* clean (100) surface of tantalum, recoil ejection of Ta from the surface, kick along the outward normal to the Ta atom, which has 9 Ta-Ta bonds to the surface and is outermost, 0.87 nm² cell at 0 K: r²SCAN molecular dynamics (remark: not checked against measurements) outward E<sub>kin</sub> of Ta after escape (estimate for 9.841 eV recoil) 0.44 eV, outward E<sub>kin</sub> of Ta after escape (estimate for 12.82 eV recoil) 3.48 eV